Calculated properties

When the etch step (*Ge)GeH3 → *GeH + GeH2(g) (GeH2 leaving; once the site has reacted with 2 H2) on H-Ge(110) surface with each top Ge atom singly terminated (lateral cell size: 1.36 nm²) is calculated with r2SCAN+rVV10 (remark: its k-points omit Γ, so the gap may be too wide; may include the relief of strain in an etched pit), the E_HOMO − E_vac of the slab (after the step, any gaseous product desorbed) is -5.01 eV and the bottom of the slab's unoccupied states relative to vacuum at the end of the step, with any evolved gas removed is -2.83 eV.
When the reaction O-H* + AlMe2Cl → O-AlMe2* + HCl (first ligand exchange) on hydroxylated α-Al2O3(0001), with 15.3 bridging OH per nm² (1.37 nm² cell) is calculated with r2SCAN+rVV10, the pre-reaction HOMO level of the slab relative to E_vac is -5.57 eV, the slab ε_LUMO referenced to the vacuum level (before reaction) is -0.59 eV, the energy of the slab's highest occupied state with respect to vacuum after reaction and desorption of any gaseous byproduct is -5.52 eV and the position of the reacted slab's lowest empty electronic state relative to E_vac after release of any product gas is -1.18 eV.
When the etch step *NH + HF(g) → F (held as an anion, near the surface but with no covalent bond to it) + *NH-H (HF splitting its H-F bond) on (NH2 + H)/GaN(10-10) (1 NH2 per top Ga site, 1 H per top N site) (lateral cell size: 0.99 nm²) is calculated with r2SCAN+rVV10, the E_HOMO (slab, before reaction, vs. vacuum) is -5.09 eV and the position of the slab's lowest empty level prior to reaction, with the vacuum level set to zero is -2.53 eV.
We ran r2SCAN+rVV10 on the etch step (*Si)2(*SiCl)SiCl + ClF3(g) → (*Si)2SiClF + *SiCl(ClF2) (ClF3 breaking the Si-Si dimer bond) on Si(100)-2×1 with the dangling bond of every dimer atom saturated by one Cl (lateral cell size: 1.18 nm²) (remark: its k-points omit Γ, so the gap may be too wide) and found that its E_HOMO (slab, before reaction, vs. vacuum) is -6.21 eV, its position of the slab's lowest empty level prior to reaction, with the vacuum level set to zero is -4.71 eV, its E_HOMO − E_vac of the slab (after the step, any gaseous product desorbed) is -7.00 eV and its bottom of the slab's unoccupied states relative to vacuum at the end of the step, with any evolved gas removed is -5.49 eV.
When the etch step (*NH)2(*O)SiF + HF(g) + HF(g) → (*NH)2SiF2 + *OH + HF(g) (HF breaking the Si-O back bond, with a second HF as the proton's relay; NH in place of two of the site's O neighbours) on α-cristobalite SiO2(101) with 4.9 single silanols per nm² (1.63 nm² cell) is calculated with r2SCAN+rVV10, the E_HOMO (slab, before reaction, vs. vacuum) is -7.33 eV, the position of the slab's lowest empty level prior to reaction, with the vacuum level set to zero is -1.48 eV, the E_HOMO − E_vac of the slab (after the step, any gaseous product desorbed) is -7.12 eV and the bottom of the slab's unoccupied states relative to vacuum at the end of the step, with any evolved gas removed is -1.36 eV.
When the reaction AsH2* + H* → AsH* + H2(g) (elimination from an adsorbed fragment; the group's H leaves with the other site's H) at two bonded surface atoms (Ge-AsH2 and Ge-H) on otherwise H-covered Si(110) (1.25 nm² cell) is calculated with r2SCAN+rVV10 (remark: its k-points omit Γ, so the gap may be too wide), the pre-reaction HOMO level of the slab relative to E_vac is -5.29 eV and the slab ε_LUMO referenced to the vacuum level (before reaction) is -3.25 eV.
When the etch step *Al + *NH + HF(g) + H2O(g) → *Al-F + *NH-H + H2O(g) (HF splitting its H-F bond over Al and NH, with H2O as the proton's relay) on AlN(10-10) with each surface Al terminated by one F and each surface N by one H (lateral cell size: 0.93 nm²) is calculated with r2SCAN+rVV10 (remark: the product has a lower form), the E_HOMO − E_vac of the slab (after the step, any gaseous product desorbed) is -8.78 eV, the bottom of the slab's unoccupied states relative to vacuum at the end of the step, with any evolved gas removed is -3.52 eV and the change in outward dipole moment per cell after the reaction step and removal of any gaseous product, relative to the surface before the step is -0.12 e Å.
When the reaction O-H* + InCp → O-In* + CpH (first ligand exchange) on hydroxylated m-HfO2(-111) (2.3 terminal OH nm⁻², 2.3 bridging OH nm⁻²) (computational cell spanning 1.31 nm^2) is calculated with r2SCAN+rVV10 (remark: other bonds change too), the energy of the slab's highest occupied state with respect to vacuum after reaction and desorption of any gaseous byproduct is -6.12 eV, the position of the reacted slab's lowest empty electronic state relative to E_vac after release of any product gas is -2.22 eV and the change in outward dipole moment per cell from the pre-reaction to the post-reaction surface (any gaseous product removed) is 0.12 e Å.